zinc metaborate (ZnB2O4) [I-4], temperature: 300, grain: 20, mass of: Zn, mass: 24.3 by Boltzmann equation in the hybrid HSE06, with Zn's mass set to 24.3 → average κ_L at 300 K (HSE06 BTE, one element's mass modified) 42.33 W m-1 K-1, lattice thermal conductivity along the most conductive direction at 300 K from the Boltzmann transport equation (HSE06, atomic mass of one element changed) 42.93 W m-1 K-1, HSE06 Boltzmann-transport lattice thermal conductivity κ_l along the poorest-conducting direction at 300 K after mass substitution on one element 42.04 W m-1 K-1, HSE06 BTE anisotropy factor of κ_lat (max/min over directions) at T = 300 K with the mass of one atomic species changed 1.02, average isotopically pure lattice thermal conductivity at 300 K (BTE, HSE06, atomic mass of one element changed) 43.34 W m-1 K-1, average phonon linewidth-to-frequency ratio at 300 K from the HSE06 Boltzmann transport equation with the mass of one element altered 0.78 %
Be3V2O8 [P-4], temperature: 300, mass of: Be, mass: 24.3 by Boltzmann equation in the hybrid HSE06, with Be's mass set to 24.3 → average κ_L at 300 K (HSE06 BTE, one element's mass modified) 15.39 W m-1 K-1, lattice thermal conductivity along the most conductive direction at 300 K from the Boltzmann transport equation (HSE06, atomic mass of one element changed) 15.81 W m-1 K-1, HSE06 Boltzmann-transport lattice thermal conductivity κ_l along the poorest-conducting direction at 300 K after mass substitution on one element 15.18 W m-1 K-1, HSE06 BTE anisotropy factor of κ_lat (max/min over directions) at T = 300 K with the mass of one atomic species changed 1.04, average isotopically pure lattice thermal conductivity at 300 K (BTE, HSE06, atomic mass of one element changed) 15.41 W m-1 K-1, average phonon linewidth-to-frequency ratio at 300 K from the HSE06 Boltzmann transport equation with the mass of one element altered 1.04 %
Mg3VO4 [Pm-3m], temperature: 300, mass of: V, mass: 24.3 by Boltzmann equation in the hybrid HSE06, with V's mass set to 24.3 (remark: without scattering by spins) → average κ_L at 300 K (HSE06 BTE, one element's mass modified) 44.20 W m-1 K-1, lattice thermal conductivity along the most conductive direction at 300 K from the Boltzmann transport equation (HSE06, atomic mass of one element changed) 44.20 W m-1 K-1, HSE06 Boltzmann-transport lattice thermal conductivity κ_l along the poorest-conducting direction at 300 K after mass substitution on one element 44.20 W m-1 K-1, HSE06 BTE anisotropy factor of κ_lat (max/min over directions) at T = 300 K with the mass of one atomic species changed 1.00, average isotopically pure lattice thermal conductivity at 300 K (BTE, HSE06, atomic mass of one element changed) 47.59 W m-1 K-1, lattice thermal conductivity along the a axis at 300 K from the Boltzmann transport equation using HSE06, with the mass of one element altered 44.20 W m-1 K-1
CuAlSi2As4 [I-4], temperature: 300, mass of: Cu, mass: 27.0 by Boltzmann equation in the hybrid HSE06, with Cu's mass set to 27 → average κ_L at 300 K (HSE06 BTE, one element's mass modified) 50.36 W m-1 K-1, lattice thermal conductivity along the most conductive direction at 300 K from the Boltzmann transport equation (HSE06, atomic mass of one element changed) 51.98 W m-1 K-1, HSE06 Boltzmann-transport lattice thermal conductivity κ_l along the poorest-conducting direction at 300 K after mass substitution on one element 47.11 W m-1 K-1, HSE06 BTE anisotropy factor of κ_lat (max/min over directions) at T = 300 K with the mass of one atomic species changed 1.10, average isotopically pure lattice thermal conductivity at 300 K (BTE, HSE06, atomic mass of one element changed) 50.61 W m-1 K-1, average phonon linewidth-to-frequency ratio at 300 K from the HSE06 Boltzmann transport equation with the mass of one element altered 0.51 %
Na6Ni3Si34 [R-3m], temperature: 300, mass of: Na, mass: 28.1 by Boltzmann equation in the hybrid HSE06, with Na's mass set to 28.1 (remark: without scattering by electrons; metallic, and in good metals electrons carry most of the heat; the lattice part leaves out scattering by electrons, so may be too high) → average κ_L at 300 K (HSE06 BTE, one element's mass modified) 4.70 W m-1 K-1, lattice thermal conductivity along the most conductive direction at 300 K from the Boltzmann transport equation (HSE06, atomic mass of one element changed) 4.77 W m-1 K-1, HSE06 Boltzmann-transport lattice thermal conductivity κ_l along the poorest-conducting direction at 300 K after mass substitution on one element 4.66 W m-1 K-1, HSE06 BTE anisotropy factor of κ_lat (max/min over directions) at T = 300 K with the mass of one atomic species changed 1.02, average isotopically pure lattice thermal conductivity at 300 K (BTE, HSE06, atomic mass of one element changed) 4.76 W m-1 K-1, lattice thermal conductivity along the a axis at 300 K from the Boltzmann transport equation using HSE06, with the mass of one element altered 4.66 W m-1 K-1
MgNiO2 [R-3m], temperature: 300, mass of: Mg, mass: 58.7 by Boltzmann equation in the hybrid HSE06, with Mg's mass set to 58.7 (remark: without scattering by spins) → average κ_L at 300 K (HSE06 BTE, one element's mass modified) 24.42 W m-1 K-1, lattice thermal conductivity along the most conductive direction at 300 K from the Boltzmann transport equation (HSE06, atomic mass of one element changed) 24.96 W m-1 K-1, HSE06 Boltzmann-transport lattice thermal conductivity κ_l along the poorest-conducting direction at 300 K after mass substitution on one element 24.15 W m-1 K-1, HSE06 BTE anisotropy factor of κ_lat (max/min over directions) at T = 300 K with the mass of one atomic species changed 1.03, average isotopically pure lattice thermal conductivity at 300 K (BTE, HSE06, atomic mass of one element changed) 25.39 W m-1 K-1, lattice thermal conductivity along the a axis at 300 K from the Boltzmann transport equation using HSE06, with the mass of one element altered 24.15 W m-1 K-1
delafossite CuRhO2, temperature: 300, mass of: O, mass: 40.0 by Boltzmann equation in the hybrid HSE06, with O's mass set to 40 → average κ_L at 300 K (HSE06 BTE, one element's mass modified) 72.67 W m-1 K-1, lattice thermal conductivity along the most conductive direction at 300 K from the Boltzmann transport equation (HSE06, atomic mass of one element changed) 77.15 W m-1 K-1, HSE06 Boltzmann-transport lattice thermal conductivity κ_l along the poorest-conducting direction at 300 K after mass substitution on one element 63.69 W m-1 K-1, HSE06 BTE anisotropy factor of κ_lat (max/min over directions) at T = 300 K with the mass of one atomic species changed 1.21, average isotopically pure lattice thermal conductivity at 300 K (BTE, HSE06, atomic mass of one element changed) 74.22 W m-1 K-1, average phonon linewidth-to-frequency ratio at 300 K from the HSE06 Boltzmann transport equation with the mass of one element altered 0.40 %
RuBO3 [R-3c], temperature: 300, mass of: Ru, mass: 69.7 by Boltzmann equation in the hybrid HSE06, with Ru's mass set to 69.7 (remark: without scattering by spins) → average κ_L at 300 K (HSE06 BTE, one element's mass modified) 55.85 W m-1 K-1, lattice thermal conductivity along the most conductive direction at 300 K from the Boltzmann transport equation (HSE06, atomic mass of one element changed) 57.53 W m-1 K-1, HSE06 Boltzmann-transport lattice thermal conductivity κ_l along the poorest-conducting direction at 300 K after mass substitution on one element 52.50 W m-1 K-1, HSE06 BTE anisotropy factor of κ_lat (max/min over directions) at T = 300 K with the mass of one atomic species changed 1.10, average isotopically pure lattice thermal conductivity at 300 K (BTE, HSE06, atomic mass of one element changed) 58.40 W m-1 K-1, lattice thermal conductivity along the a axis at 300 K from the Boltzmann transport equation using HSE06, with the mass of one element altered 57.53 W m-1 K-1